{"compound": "Ga2O3", "space_group": "C2/m", "system": "β-gallia-type structure, axes b < c < a, β = 104°, in shear on (100) along [00-1], other stresses relaxed", "method": "r²SCAN", "separation of the gallium–oxygen neighbours most extended by the load when sheared to 0% strain [Å]": 2.016, "separation of the gallium–oxygen neighbours most extended by the load when sheared to 1.4% strain [Å]": 2.016, "separation of the gallium–oxygen neighbours most extended by the load when sheared to 3.5% strain [Å]": 2.016, "separation of the gallium–oxygen neighbours most extended by the load when sheared to 7% strain [Å]": 2.023, "separation of the gallium–oxygen neighbours most extended by the load when sheared to 10.5% strain [Å]": 2.038, "separation of the gallium–oxygen neighbours most extended by the load when sheared to 14% strain [Å]": 2.063}